r2SCAN+rVV10 predicts that the removal of one surface atom as WO2(g) on W(110) slab, initially bare, with O surface coverage of 28.3 atoms per square nanometre (0.85 nm² surface cell) (remark: not checked against measurements; a rebuilt layer, which a real surface needn't reach; an upper bound) has a lowest removal energy found among the sites, with any ligands supplied by the surface of 8.48 eV.

RPBE on rescaled r2SCAN geometries gives H bound to the Sc vacancy in AlSc [Pm3̄m] (hydrogen with 2 Al and 3 Sc in its coordination shell) (remark: not checked against measurements) an interstitial H–vacancy binding energy without zero-point correction (positive = attractive) of 0.08 eV and a H–vacancy binding energy (relative to interstitial H, positive for attraction, with r2SCAN ZPE correction) of 0.06 eV.

LAK on r2SCAN geometries gives an O atom (bonded to 2 In and 2 Zn; 2.73 Å from the defect) at interstitial H (charge -1; as H on metal; nearest metals Zn at 1.6 Å, Zn at 1.8 Å, Ga at 3.0 Å, Zn at 3.4 Å and Zn at 3.4 Å) in amorphous InGaZnO₄ quenched at 3 K/ps (remark: such values missed their lab check; a learned potential made the glass; usually not the lowest form at this charge; includes a lasting rearrangement of the glass) a ¹⁷O C_Q of 3.27 MHz.

DFT (r2SCAN) predicts that W at the Σ13 (314̄0) symmetric tilt grain boundary about [0001] in hcp Ru (A = 0.83 nm² per solute) (remark: only its sign was checked against measurements; the host has moments that may be an artifact) has a Δ(2γ_int) per solute atom in the Rice-Wang model, solute at its most stable site on either fracture surface (negative = embrittling) of 0.00 eV and a W_sep(segregated) − W_sep(clean), solute at the lowest-energy site on either fracture surface of 0.00 J/m2.

DFT (r2SCAN) gives the (C_O + Mg_Hf) complex in monoclinic HfO₂ (charge +2, at a 3-fold site of O, C1 symmetry, local vibrational mode: the highest of 3, mainly a stretch of O-C) (remark: its lab check passed, but had no case like this) a mode frequency (harmonic) of 1283 cm^-1, a harmonic LVM frequency (defect carbon as ¹³C instead of ¹²C) of 1253 cm^-1 and a harmonic wavenumber after ¹⁶O → ¹⁸O isotopic substitution of one oxygen atom 1.31 Å from the defect's carbon of 1260 cm^-1.

PBE0-D3(BJ)//ωB97X-D3(BJ) predicts that the gas-phase dissociative ionization e⁻ + WCl6 → WCl5 + Cl⁺ + 2 e⁻ (remark: not checked against measurements) has a thermodynamic energy threshold E_thr at 0 K of 15.15 eV.

RPBE gives interstitial O at the coincidence interface of NiAl(110) with Ta-terminated WC-type TaN(0001) (one solute atom per 1.51 nm², with TaN strained 1.5% and -0.6% to fit a 13:20 surface-cell match at 16.1° rotation) (remark: the same calculation in r2SCAN missed its lab check; an idealized interface, with no sites tried inside the TaN; the conductor would break within itself first) a change in Griffith work of interfacial separation per solute atom (Rice-Wang, negative if embrittling), solute on the TaN fracture surface of -2.59 eV.

B3LYP-D4/C-PCM predicts that the second transition state in the aqueous cleavage of the Si-O bond of Si(OH)-O at a bridgehead of the cage Si(OSiH2O)3SiH (a cluster model of SiO2) by F⁻ (3 further explicit waters, etchant at 1 mol/L, associative path; at this point: Si-O breaks) has an interatomic distance r(Si-O) for the bond to the departing group of 2.354 Å and a modulus of the imaginary frequency ω_i of 190 cm^-1.

r2SCAN+rVV10 gives TiO₂:Ce (rutile, 3 Ce_Ti in 8 f.u.) (one special quasirandom structure, relaxed to zero stress, C2, a ≤ b in the ideal rutile setting) (remark: not checked against measurements) an a-axis lattice constant of 4.855 Å, a unit-cell dimension b of 4.855 Å, a c of 3.184 Å, a formula-unit volume of 37.46 Å³ and a largest deviation of α, β or γ from 90° of 3.2 deg.

rev-vdW-DF2 gives the elementary step CH₃CH(CH₃)NCCH₃* → CH₃CH(CH₃)NCCH₂* + H* at the Al/Ni-terminated (110) surface of NiAl (remark: this method missed its lab check) a reaction barrier measured from the adsorbed reactant of 1.08 eV.

ωB97M-V//ωB97X-D3(BJ) gives the gas-phase dissociative ionization e⁻ + Sn(iPr)(NMe2)3 → Sn(iPr)(NMe2)2⁺ + NMe2 + 2 e⁻ (remark: not checked against measurements) a thermodynamic energy threshold E_thr at 0 K of 8.51 eV.

optB88-vdW on rev-vdW-DF2 geometries gives an ordered monolayer of the carboxylic acid C5H10O2 (R-COOH → RCOO* + ½ H2, R = butyl) on bare TiN(100) (3.2 molecules per nm², 2 per cell) (remark: not checked against measurements) a SAM formation energy per molecule vs the unfunctionalized surface and gas-phase precursor (negative if exothermic) of -2.86 eV.

transition-state theory on r2SCAN+rVV10 gives one H2 molecule in Si₂N₂O in non-crystalline form (in the ring of 7 Si, 5 N and 2 O forming one cell's limiting constriction, whose centre lies 1.96 Å from the nearest atom of the undistorted network, shortest contact 1.99 Å for H···O) (remark: not checked against measurements; a learned potential made the glass; uncertain by an order of magnitude or more; a real film may be far more permeable) a decadic logarithm of the gas permeability coefficient in mol·m⁻¹·s⁻¹·Pa⁻¹ for that cell at infinite dilution and 25 °C of -35.4, a decadic logarithm of the gas permeability coefficient in mol·m⁻¹·s⁻¹·Pa⁻¹ for that cell at infinite dilution and 200 °C of -27.3, a decadic logarithm of the gas permeability coefficient in mol·m⁻¹·s⁻¹·Pa⁻¹ for that cell at infinite dilution and 400 °C of -23.2 and a decadic logarithm of the gas permeability coefficient in mol·m⁻¹·s⁻¹·Pa⁻¹ for that cell at infinite dilution and 900 °C of -18.9.

transition-state theory on r2SCAN+rVV10 gives the reaction Hf(OtBu)4 → Hf(OtBu)3* + OtBu* (Hf(OtBu)4 = tetrakis(tert-butoxo)hafnium) at a full inhibitor layer of ethanol (bound by EtOH → C2H5O* + ½ H2; 4.7 per nm²) on Cu (111), bare (in-plane cell area 1.48 nm², pressure of the gas 10 Pa) (remark: not checked against measurements; the inhibitors move aside, over an unknown barrier; with estimated vibrations) a log10 of the prefactor of the reaction from the adsorbed state in s⁻¹ at 250 °C of 12.7 and a log k (base 10, k in s⁻¹) for the surface reaction from the adsorbed state at 250 °C of -17.4.

optB88-vdW//rev-vdW-DF2 predicts that an adsorbed H atom on the Si-terminated CoSi₂(111) surface precovered with 6.3 CH₂CHCH₂/nm² (surface cell area 1.12 nm²) (remark: the same calculation in rev-vdW-DF2 missed its lab check on clean surfaces; the surface itself rearranges; the search may have missed a lower arrangement of the layer) has a formation energy E_f with respect to gaseous H₂ of -0.13 eV and an E_ads − E_ads(clean surface), positive if weaker of 0.18 eV.

B2GP-PLYP-D3(BJ)//ωB97X-D3(BJ) gives the gas-phase dissociative electron attachment e⁻ + PhCN → C7H4N⁻ (SMILES N#Cc1[c]cccc1) + H (parent molecule: benzonitrile) (remark: not checked against measurements) a thermodynamic energy threshold E_thr at 0 K of 2.93 eV.

B2GP-PLYP-D3(BJ)//ωB97X-D3(BJ) predicts that the gas-phase dissociative electron attachment e⁻ + TeCl(SMe) → TeCl + SMe⁻ (remark: not checked against measurements) has a thermodynamic energy threshold E_thr at 0 K of 0.47 eV.

PBE0-D3(BJ) gives the gas-phase reaction AlBr → Al + Br a R(Al-Br_LG) in the reactant, LG = leaving group of 2.313 Å, a Wiberg-Mayer bond order to the leaving group (total) of 1.13, a relaxed stretching force constant of the bond being broken of 162 N/m, a q_Bader(leaving ligand) in the reactant of -0.83 e and a D_e to unrelaxed fragments of 446 kJ/mol.

harmonic transition-state theory on optB88-vdW//rev-vdW-DF2 gives the reaction CHOH* → COH* + H* on Al-terminated RuAl(100) (remark: the same calculation in rev-vdW-DF2 missed its lab check on barriers) a lg(k_fwd/s⁻¹) at 200 °C of 2.6, a lg(k_fwd/s⁻¹) at 300 °C of 4.4, a lg(k_fwd/s⁻¹) at 400 °C of 5.7 and a log10(k_rev/s⁻¹) at 300 °C, per site at unit coverages of 7.6.

HSE06 on r2SCAN+rVV10 geometries predicts that a Pbcn Hf₀.₅Zr₀.₅O₂ (001) slab in vacuum (4 cation layers) (Miller indices referred to a 5.0 × 5.7 × 5.2 Å cell, alternating Hf and Zr planes, clean surface) (remark: this method missed its lab check; the k-mesh can miss a band edge) has an ionisation energy from the bulk band edge (mean of both faces) of 8.27 eV.

DFT (r2SCAN) predicts that zinc blende ZnO with Mg on 58.3% of the cation sites (stress-free, one quasi-random Mg28Zn20O48 cell) (remark: not checked against measurements) has an energy difference from the wurtzite phase, E − E_wurtzite of 40.8 meV per formula unit.

DFT (r2SCAN) predicts that the intrinsic stacking fault on (111) in a random fcc Ag0.833Mg0.167 alloy (without segregation) (remark: rough) has a rigid-body expansion along the fault-plane normal of 0.03 Å.

hybrid DFT (HSE06) predicts that interstitial Mn in wurtzite AlN [P63mc] (remark: a lower state may be missing; less sure for a partly filled d or f shell; the host's gap may be too narrow; this method missed its lab check) has a transition level ε(3+/2+) measured from the VBM of 0.55 eV, a transition level ε(3+/2+) measured down from the CBM of 5.04 eV, a transition level ε(2+/+) measured from the VBM of 2.73 eV, a transition level ε(2+/+) measured down from the CBM of 2.87 eV, a transition level ε(+/0) measured from the VBM of 4.64 eV and a transition level ε(+/0) measured down from the CBM of 0.95 eV.

ωB97X-D3(BJ) predicts that the transition state of the gas-phase addition MoO2I2 + SiH2Cl2 → MoO(SiH2ClO)ClI2 (singlet path) has a modulus of the imaginary frequency ω‡ of 149 cm^-1 and a Hirshfeld partial charge summed over the first reactant's atoms of 0.04 e.

rev-vdW-DF2//r2SCAN+rVV10 gives WCl5 adsorbed on fluorinated α-Al2O3(0001), with 15.3 bridging F per nm² (coverage 0.73 per nm², intact) (remark: not checked against measurements) an energy of adsorption, negative when adsorption is favorable of -0.32 eV.

r2SCAN+rVV10 predicts that GaN in the wurtzite structure ((0001) film, +2% epitaxial strain) has an average volume per cation of 23.30 Å³, a c/a of 1.581, a ⟨u⟩ of 0.3815 and a σ_in-plane, mean (+ tensile, − compressive) of 8.4 GPa.

r2SCAN+rVV10 predicts that pseudomorphic Al on bare TiC(100) (3 monolayers) has a vacuum level relative to the Fermi level of 4.27 eV, a d_min between first-ML atoms and substrate C of 1.98 Å, a Bader charge per atom in the first layer of 0.54 e and a magnitude of the topmost atomic layer's Hirshfeld magnetic moment per atom (spin only) of 0.00 μ_B.

ωB97X-D3(BJ) predicts that the transition state of the gas-phase silylation Ru(EtCp)(dmpd) + SiH4 → Ru(EtCp)(SiH3) + Hdmpd (singlet path; Hdmpd: 2,4-dimethyl-1,3-pentadiene, dmpd: 2,4-dimethylpentadienyl) has a length of the Ru-C bond being cleaved of 2.07 Å, a Mayer bond index of the breaking Ru···C bond of 1.82, a length of the H-Si bond being cleaved of 2.29 Å, a Mayer bond index of the breaking H···Si bond of 0.10, an incipient Ru–Si bond distance of 2.35 Å and a Mayer bond order between the bond-forming Ru and Si atoms of 0.90.

r2SCAN on HSE06 geometries gives Sn on Si's site in α-quartz SiO2 [P3221] (charge -1, spin 1/2, about C1 symmetry, nucleus: O with 2 Si at 1.61 to 1.62 Å, 3.33 Å from the atom with the most spin) (remark: a lower, rearranged state exists) an e²qQ/h for ¹⁷O of -5.27 MHz and a local spin population from Voronoi analysis of 0.038 electrons.

PBE0-D3(BJ) gives the gas-phase reaction Sr(dmap)2 + H2O → Sr(OH)(dmap) + Hdmap (dmap: 1-dimethylamino-2-propoxo) (remark: not checked against measurements; the saddle lies below the separated products; the reactants first form a complex; the barrier from the reactants' complex may be much higher) an enthalpy of activation at 298 K (one step, relative to separated reactants) of -95.2 kJ/mol and a ΔS_act at 298 K, 1 bar (one step, reactants at infinite separation) of -138 J/(mol K).

B2GP-PLYP-D3(BJ)//ωB97X-D3(BJ) predicts that the gas-phase dissociative ionization e⁻ + Ph → C6H4 (SMILES c1ccccc#1) + H⁺ + 2 e⁻ (parent molecule: phenyl radical) (remark: not checked against measurements) has a thermodynamic energy threshold E_thr at 0 K of 17.08 eV.

r2SCAN+rVV10 predicts that a neutral C atom on Si's site in H-covered Si(001)-2×1, strained by +1.5% in its plane (2.44 nm² cell) has a mean bond distance from C in the top atomic layer to neighbouring host atoms of 1.97 Å, an average carbon–host bond length (carbon in the second atomic layer) of 1.99 Å, a mean length of the C atom's bonds to the host (in the third atomic layer (between the dimer rows)) of 2.04 Å, a mean length of the C atom's bonds to the host (in the third atomic layer (under a dimer row)) of 1.98 Å, a mean length of the C atom's bonds to the host (in the fourth atomic layer (between the dimer rows)) of 2.04 Å and a mean length of the C atom's bonds to the host (in the fourth atomic layer (under a dimer row)) of 2.00 Å.